* TmMn2Ge2 in I4/mmm: LDA+U net magnetic moment 0.95 μB per atom
* Co4PdCu in P-6, +1.6% uniaxial strain along [11-20], other dimensions held: HSE06 (remark: doubtful: the cells may be in different spin or electronic states, so their differences needn't come from the stated change) net magnetic moment 1.40 μB per atom
* thulium oxyselenide (Tm2O2Se) in P-3m1, using the Tm2O2S cell parameters: HSE06 net magnetic moment 0.80 μB per atom
* MnAlBSnO6 in R3: TASK net magnetic moment 0.50 μB per atom
* CaInVF6 in P312, uniaxial ε_[0001] = +2%, ε_⊥ = 0: PBEsol net magnetic moment 0.22 μB per atom
* Co5Ge in P-3m1, at 5 GPa: HSE06 net magnetic moment 1.63 μB per atom
* Nb4W2CoCu in R-3m: HSE06 net magnetic moment 0.19 μB per atom
* CeLuK2F8 in P4/mmm: PBEsol+SOC net magnetic moment 0.08 μB per atom
* TaNb2Cr2N5 in Imm2, pressurized to 10 GPa: r2SCAN net magnetic moment 0.50 μB per atom
* NpBr4 in I41/amd, +2.25% biaxial strain in the (100) plane: PBEsol+U net magnetic moment 0.60 μB per atom
* Mn3Fe3Pt2Ni2 in P4mm: PBEsol net magnetic moment 1.81 μB per atom
* LaMn2 in Fd-3m: LDA (remark: not the ground state) net magnetic moment 0.96 μB per atom